DFT results

r2SCAN on HSE06 geometries gives the Mn–O complex (Mn_Ga–O_N) in wurtzite gallium(III) nitride (charge +1, spin 2, about Cs symmetry, nucleus: Ga with 4 N at 1.94 to 1.95 Å, 3.11 Å from the atom with the most spin, mean of 2 alike) (remark: the isotropic part lacks core polarization; in a test radical the isotropic part was over 25% off the all-electron value) an A_iso(⁶⁹Ga) of 16.4 MHz and a Ga-69 dipolar hyperfine constant A_dip (A∥ = A_iso + 2A_dip) of 1.09 MHz.